Computed values

DFT-r2SCAN gives rhombohedral WAl5 (space group R-3c, rhombohedral) a theoretical band gap including spin-orbit coupling of 0.00 eV. DFT-r2SCAN predicts that hexagonal W5N6 (space group P63/mcm, hexagonal) has a theoretical band gap including spin-orbit coupling of 0.00 eV. DFT-r2SCAN gives Hf2MoAu (space group P4/mmm) a theoretical band gap including spin-orbit coupling of 0.00 eV. DFT-r2SCAN predicts that orthorhombic Sr2MgIr2 (space group Immm, orthorhombic) has a theoretical band gap including spin-orbit coupling of 0.00 eV. DFT-r2SCAN gives orthorhombic Ta2Au (space group Fmmm, orthorhombic) a theoretical band gap including spin-orbit coupling of 0.00 eV. DFT-r2SCAN gives triclinic NbV6W2 (space group P-1, triclinic) a theoretical band gap including spin-orbit coupling of 0.00 eV. DFT-HSE06 gives orthorhombic Ag4TeSe (space group Amm2, orthorhombic) a theoretical band gap including spin-orbit coupling of 0.00 eV. DFT-r2SCAN gives cubic Ni2PdSn (space group Fm-3m, cubic) a theoretical band gap including spin-orbit coupling of 0.00 eV. DFT-r2SCAN gives orthorhombic YbPdZn (space group Pnma, orthorhombic) a theoretical band gap including spin-orbit coupling of 0.00 eV. DFT-HSE06 predicts that trigonal LaScAg2Sn2 (space group P3m1, trigonal) has a theoretical band gap including spin-orbit coupling of 0.00 eV. DFT-HSE06 gives trigonal Ba3Zn2In2Sn4 (space group P-3m1, trigonal) a theoretical band gap including spin-orbit coupling of 0.00 eV. DFT-r2SCAN gives monoclinic Pd5AgAu12 (space group C2/m, monoclinic) a theoretical band gap including spin-orbit coupling of 0.00 eV. DFT-r2SCAN gives orthorhombic Pd8AlSn2 (space group Immm, orthorhombic) a theoretical band gap including spin-orbit coupling of 0.00 eV. DFT-HSE06 gives tetragonal Zr2Ni2SnSb (space group I-42d, tetragonal) a theoretical band gap including spin-orbit coupling of 0.00 eV. DFT-r2SCAN gives HfTi2Nb (space group P21/m) a theoretical band gap including spin-orbit coupling of 0.00 eV. DFT-HSE06 gives rhombohedral Ni3PtSe8 (space group R-3m, rhombohedral) a theoretical band gap including spin-orbit coupling of 0.00 eV. DFT-HSE06 predicts that Zr4GeTe5 (space group C2/m) has a theoretical band gap including spin-orbit coupling of 0.00 eV. DFT-HSE06 gives orthorhombic BaAuF (space group Cmcm, orthorhombic) a theoretical band gap including spin-orbit coupling of 0.15 eV. DFT-r2SCAN predicts that orthorhombic ScHfGa2 (space group Amm2, orthorhombic) has a theoretical band gap including spin-orbit coupling of 0.00 eV. DFT-r2SCAN predicts that Sc6Bi2As (space group P-62m) has a theoretical band gap including spin-orbit coupling of 0.00 eV. DFT-r2SCAN predicts that hexagonal Zr5Sn3C (space group P63/mcm, hexagonal) has a theoretical band gap including spin-orbit coupling of 0.00 eV. DFT-r2SCAN gives cubic ScMg2Pt (space group F-43m, cubic) a theoretical band gap including spin-orbit coupling of 0.00 eV. DFT-HSE06 predicts that monoclinic Sr2PtAs2 (space group C2/m, monoclinic) has a theoretical band gap including spin-orbit coupling of 0.00 eV. DFT-r2SCAN predicts that monoclinic Pd7Te3 (space group C2/m, monoclinic) has a theoretical band gap including spin-orbit coupling of 0.00 eV.